Calculated properties

compound; space group; case; functional; remark; result
HfO2 on SiO2/Si(001); -; "Si atom (bonded to 4 Si at 2.32 to 2.38 Å; 1.8 Å into the Si from the Si/SiO2 interface at the channel's lower face) in a stack"; HSE06 ΔSCF; "atoms' shifts narrowly missed their lab check; one small model of the interface; the frozen core made Si's shifts 12% too large in test molecules"; silicon 2p binding energy minus its average over the interior of the Si layer -0.18 eV
diamond cubic Si; Fd-3m; In on Si's site next to interstitial Si, charge +1, atom: Si with 1 In at 2.49 Å and 9 Si at 2.59 to 3.00 Å, part of the defect; PBEsol ΔSCF on r²SCAN geometries; "such values missed their lab check; one k-point can split like atoms by about 0.3 eV; the frozen core may make Si's shifts 10 to 20% too large"; ΔBE(Si 2p) vs. defect-free bulk 0.98 eV
HfO2 on (001)-oriented Si; -; "Si atom (bonded to 1 O at 1.61 Å and 3 Si at 2.35 to 2.40 Å; 0.5 Å into the Si from the interface) in a stack"; r²SCAN ΔSCF on HSE06 geometries; "atoms' shifts narrowly missed their lab check; one small model of the interface; the frozen core made Si's shifts 12% too large in test molecules"; silicon 2p binding energy minus its average over the interior of the Si layer 0.71 eV
HZO; Pc; defect pair of a native oxygen interstitial and a silicon atom occupying a hafnium lattice site, polar orthorhombic phase, Hf and Zr in alternate (001) planes, charge 0, atom: Si with 6 O at 1.74 to 1.89 Å, part of the defect; r²SCAN ΔSCF; "such values missed their lab check; the frozen core may make Si's shifts 10 to 20% too large"; "ΔE_B(Si 2p) relative to Si_Hf (q = 0) -0.15 eV; initial-state component of the Si 2p XPS chemical shift, referenced to silicon substituting for hafnium in the 0 charge state 0.18 eV; final-state component of the Si 2p CLS (vs. Si_Hf with q = 0) -0.33 eV"
SiO2/Si(001) (model 3); -; "Si atom (bonded to 1 O at 1.64 Å and 3 Si at 2.32 to 2.35 Å; 3.0 Å from the defect's centre; 2.4 Å into the Si from the interface) at a regular Si-Si bond with added H (charge 0; spin moment 1 μB; 0.5 Å into the Si from the interface) in a stack"; r²SCAN ΔSCF on HSE06 geometries; "atoms' shifts narrowly missed their lab check; one small model of the interface; the mean of any spin-split line; the passivant doesn't stay bonded at the defect; the named bond stays whole, and another breaks; the frozen core made Si's shifts 12% too large in test molecules"; Si 2p binding energy shift with respect to the average in the interior of defect-free silicon 0.57 eV
amorphous Al2O3/amorphous SiO2 heterostructure; -; "Si atom (bonded to 4 O at 1.58 to 1.78 Å; 2.9 Å from the defect's centre; 0.5 Å into the amorphous SiO2 from the interface) at an O vacancy (charge +2; 1.7 Å into the amorphous SiO2 from the interface) in a stack"; r²SCAN ΔSCF on HSE06 geometries; "atoms' shifts narrowly missed their lab check; one small model of the interface; atoms move off their sites; not converged with the cell's size; the frozen core made Si's shifts 12% too large in test molecules"; Si 2p chemical shift from the average binding energy in the bulk-like region of the amorphous SiO2 in the absence of the defect 1.36 eV
SiO2 on a 4H-SiC(11-20) substrate; -; "Si atom (bonded to 3 O at 1.60 to 1.85 Å and 1 C at 1.82 Å; 2.7 Å from the defect's centre; 0.6 Å into the amorphous SiO2 from the interface) at an O vacancy (charge +1; spin moment 1 μB; 0.6 Å into the amorphous SiO2 from the interface) in a stack"; HSE06 ΔSCF; "atoms' shifts narrowly missed their lab check; one small model of the interface; the mean of any spin-split line; the frozen core made Si's shifts 12% too large in test molecules; includes this model's interface dipole"; ΔE_B(Si 2p) relative to the mean E_B inside the 4H-SiC without the defect 2.95 eV
4H-SiC; P63mc; Si on C's site, 4H polytype, charge 0, on the C site with 4 Si at 1.89 Å, atom: Si with 4 C at 1.90 Å, 3.2 Å from the defect; r²SCAN ΔSCF; "such values missed their lab check; the frozen core may make Si's shifts 10 to 20% too large"; "Si 2p BE shift referenced to the same crystallographic site in the pristine host 0.13 eV; Si 2p binding energy minus its site-averaged value in the defect-free lattice 0.11 eV; initial-state term of ΔE_B(Si 2p) (defective minus perfect crystal, same site) 0.17 eV; core-hole screening component of the silicon 2p XPS chemical shift vs. the same crystallographic site in the defect-free crystal -0.04 eV"